Computed values

When a neutral scandium-on-gallium antisite defect (Sc_Ga) in tetragonal GaIn₄Sc₅ (P4/mmm, No. 123) (40-atom cell, chemical potentials of the pure elements) is calculated with PET-MAD-S 1.6 (machine-learned potential), the defect formation enthalpy ΔH_f is 1.43 eV.

When a neutral Nb vacancy in Ta7NbN4 (P3m1) (48-atom cell, from the pure elements) is calculated with HSE06 hybrid DFT (remark: doubtful: it includes the strain energy of another functional's geometry), the defect formation enthalpy ΔH_f is 2.93 eV.

When a neutral zinc-on-palladium antisite defect (Zn_Pd) (site 1 of 2) in monoclinic O₈Pd₃Zn₂ (C2/m, No. 12) (26-atom cell, chemical potentials of the pure elements) is calculated with r2SCAN meta-GGA, the defect formation enthalpy ΔH_f is -0.16 eV.

We ran MS1 on the neutral tin self-interstitial (Snᵢ) in cubic Ba₄O₁₂Sn₃Sr (Im3̄m, No. 229) (40-atom cell, chemical potentials of the pure elements) (remark: doubtful: it includes the strain energy of another functional's geometry) and found that its defect formation enthalpy ΔH_f is -1.84 eV.

When a neutral sulfur vacancy (V_S) (site 5 of 5) in monoclinic Pt₄S₅Te₃ (Pm, No. 6) (24-atom cell, chemical potentials of the pure elements) is calculated with r2SCAN meta-GGA (remark: doubtful: it includes the strain energy of another functional's geometry), the defect formation enthalpy ΔH_f is 1.78 eV.

We ran r2SCAN meta-GGA on a neutral vanadium vacancy (Vac_V) (14-fold site) in rhombohedral V₈W₅ (R3̄m, No. 166) (in the vanadium-rich limit, using a cell of 52 atoms) and found that its defect formation enthalpy ΔH_f is 2.80 eV.

We ran PET-MAD-S 1.6 (machine-learned potential) on a neutral interstitial argon atom (Arᵢ) in tetragonal AgRh₄Sn₃Sr₂ (P4̄m2, No. 115) (30-atom cell, chemical potentials of the pure elements) and found that its defect formation enthalpy ΔH_f is 4.55 eV.

We ran r2SCAN meta-GGA on a neutral Cu-on-Rh antisite in RhPdCuAl (F-43m) (32-atom cell, from the pure elements) and found that its defect formation enthalpy ΔH_f is 0.84 eV.

When a neutral phosphorus-on-antimony antisite defect (P_Sb) (site 2 of 4) in triclinic Al₂GaPSb₂ (P1, No. 1) (24-atom cell, chemical potentials of the pure elements) is calculated with r2SCAN meta-GGA, the defect formation enthalpy ΔH_f is -0.81 eV.

We ran r2SCAN meta-GGA on a neutral selenium vacancy (V_Se) (next to 3 Cr and 1 Cu) in tetragonal Cr₅CuSe₈ (I4̄m2, No. 119) (28-atom cell, chemical potentials of the pure elements) and found that its defect formation enthalpy ΔH_f is 2.37 eV.

We ran r2SCAN meta-GGA on a neutral copper-on-ruthenium antisite defect (Cu_Ru) in tetragonal Cu₃RuZn₄ (P4/mmm, No. 123) (32-atom cell, chemical potentials of the pure elements) and found that its defect formation enthalpy ΔH_f is 0.13 eV.

We ran MACE-MPA-0 (machine-learned potential) on a neutral oxygen vacancy (V_O) (site 4 of 4) in orthorhombic Hf₂NbO₈Ta (Cmm2, No. 35) (24-atom cell, chemical potentials of the pure elements) and found that its defect formation enthalpy ΔH_f is 5.65 eV.

We ran DFT-LDA on a neutral nitrogen vacancy (V_N) (site 2 of 4) in rhombohedral Al₃Ga₂N₄P (R3m, No. 160) (30-atom cell, chemical potentials of the pure elements) (remark: doubtful: it includes the strain energy of another functional's geometry) and found that its defect formation enthalpy ΔH_f is 3.69 eV.

We ran r2SCAN+SOC on a neutral copper vacancy (V_Cu) (next to 6 Cu, 5 La and 1 Zn) in trigonal Cu₈La₃Zn (P3m1, No. 156) (36-atom cell, chemical potentials of the pure elements) (remark: doubtful: it includes the strain energy of another functional's geometry) and found that its defect formation enthalpy ΔH_f is 0.83 eV.

When a neutral Pt vacancy (12-fold site) in Pt5CuP (P4/mmm) (28-atom cell, from the pure elements) is calculated with r2SCAN meta-GGA, the defect formation enthalpy ΔH_f is 1.11 eV.

When a neutral bismuth vacancy (V_Bi) in rhombohedral BiHInRb (R3m, No. 160) (32-atom cell, chemical potentials of the pure elements) is calculated with HSE06 hybrid DFT (remark: doubtful: it includes the strain energy of another functional's geometry), the defect formation enthalpy ΔH_f is 2.04 eV.

We ran MS1 on a neutral Au-on-Zn antisite in Mg3Au2Zn2 (Cmmm) (28-atom cell, from the pure elements) (remark: doubtful: it includes the strain energy of another functional's geometry) and found that its defect formation enthalpy ΔH_f is -0.96 eV.

When a neutral lithium vacancy (V_Li) in tetragonal BaBiLi (P4/nmm, No. 129) (24-atom cell, chemical potentials of the pure elements) is calculated with SevenNet-l3i5 (machine-learned potential), the defect formation enthalpy ΔH_f is 0.94 eV.

We ran HSE06 hybrid DFT on the neutral silver self-interstitial (Agᵢ) in tetragonal Ag₄Au₅ (I4/mmm, No. 139) (in the gold-rich limit, using a cell of 27 atoms) (remark: doubtful: it includes the strain energy of another functional's geometry) and found that its defect formation enthalpy ΔH_f is 5.28 eV.

We ran HSE06 hybrid DFT on a neutral Mo vacancy in WMoRh2 (Pmm2) (32-atom cell, from the pure elements) (remark: doubtful: it includes the strain energy of another functional's geometry) and found that its defect formation enthalpy ΔH_f is 3.07 eV.

We ran MACE-MPA-0+D3(BJ) (machine-learned potential) on a neutral interstitial lithium atom (Liᵢ) in monoclinic Cd₅PbS₃Se₃ (Cm, No. 8) (36-atom cell, chemical potentials of the pure elements) and found that its defect formation enthalpy ΔH_f is -1.23 eV.

We ran HSE06 hybrid DFT on a neutral gold vacancy (V_Au) (11-fold site) in orthorhombic AgAu₄Cu₂ (Pbam, No. 55) (28-atom cell, chemical potentials of the pure elements) (remark: doubtful: it includes the strain energy of another functional's geometry) and found that its defect formation enthalpy ΔH_f is 0.87 eV.

We ran DFT (PBEsol) on a neutral sulfur vacancy (V_S) (2-fold site) in tetragonal Al₂S₃ (I4₁md, No. 109) (in the sulfur-rich limit, using a cell of 40 atoms) and found that its defect formation enthalpy ΔH_f is 3.03 eV.

When a neutral phosphorus vacancy (V_P) in tetragonal BiIn₂P (I4̄2d, No. 122) (32-atom cell, chemical potentials of the pure elements) is calculated with HSE06 hybrid DFT (remark: doubtful: it includes the strain energy of another functional's geometry), the defect formation enthalpy ΔH_f is 2.54 eV.